intermetallic CaYTiPt2 (space group I-4m2) by rVV10 → density of states within about 0.2 eV of the Fermi level 0.843 states/eV per atom
Hf2ZrSe2Te4 (space group P3m1), +0.8% uniaxial strain along [11-20] by DFT-LDA → density of states within about 0.2 eV of the Fermi level 0.235 states/eV per atom
intermetallic Co2NiAl (space group P4/mmm), at 3 GPa by r²SCAN → density of states within about 0.2 eV of the Fermi level 0.641 states/eV per atom, mean Fermi velocity 2.582 10⁵ m/s, spin polarisation near the Fermi level -65.31 %, largest spin moment on one atom 1.668 μB
BaPdGe3 (space group I4mm), -3% uniaxial strain along [110] by HISS → density of states within about 0.2 eV of the Fermi level 0.301 states/eV per atom, energy relative to the unstrained cell 7.007 meV/atom, uniaxial stress, positive in tension -3.348 GPa
AlB2-type magnesium diboride by r²SCAN-L → density of states within about 0.2 eV of the Fermi level 0.229 states/eV per atom, mean Fermi velocity 8.243 10⁵ m/s
PdNb2S4Se2 (space group C2/m), +1% uniaxial strain along [010], other dimensions held by HSE06+D3(BJ) → density of states within about 0.2 eV of the Fermi level 0.139 states/eV per atom, energy relative to the unstrained cell 0.984 meV/atom, uniaxial stress, positive in tension 1.609 GPa
intermetallic W3V (space group Cmmm) by DFT-LDA → density of states within about 0.2 eV of the Fermi level 0.491 states/eV per atom, mean Fermi velocity 6.255 10⁵ m/s
ordered Mg0.5Zn0.5Cu (space group P4/mmm) by r²SCAN+SOC → density of states within about 0.2 eV of the Fermi level 0.252 states/eV per atom
PbSi3C3Sn (space group Pm), -2% biaxial strain in the (001) plane by HSE → density of states within about 0.2 eV of the Fermi level 0.253 states/eV per atom, energy relative to the unstrained cell 10.83 meV/atom, mean in-plane stress, positive in tension -4.781 GPa
intermetallic ZrIrLiAl (space group F-43m) by DFT-LDA → density of states within about 0.2 eV of the Fermi level 0.910 states/eV per atom, mean Fermi velocity 2.578 10⁵ m/s
ordered Hf0.5Ti0.5PdW (space group Imm2), +0.75% uniaxial strain along [010] by r²SCAN → density of states within about 0.2 eV of the Fermi level 0.983 states/eV per atom, energy relative to the unstrained cell 0.928 meV/atom, uniaxial stress, positive in tension 1.965 GPa
Ga3NPSb (space group P3m1), at 8 GPa by TPSS (remark: doubtful) → density of states within about 0.2 eV of the Fermi level 0.213 states/eV per atom
gallium tin antimonide GaSnSb (space group P-3m1), +3% uniaxial strain along [1-100] by DFT-LDA → density of states within about 0.2 eV of the Fermi level 0.035 states/eV per atom, energy relative to the unstrained cell 5.946 meV/atom, uniaxial stress, positive in tension 2.101 GPa
VWSb4 (space group Cm) by r²SCAN+SOC → density of states within about 0.2 eV of the Fermi level 0.469 states/eV per atom
ordered InP0.2Sb0.8 (space group R3m), +1.5% biaxial strain in the (0001) plane by r²SCAN → density of states within about 0.2 eV of the Fermi level 0.045 states/eV per atom, energy relative to the unstrained cell 4.402 meV/atom, mean in-plane stress, positive in tension 1.378 GPa
strontium ruthenium germanide SrRu2Ge2 (space group I4/mmm) by rev-vdW-DF2 → density of states within about 0.2 eV of the Fermi level 0.491 states/eV per atom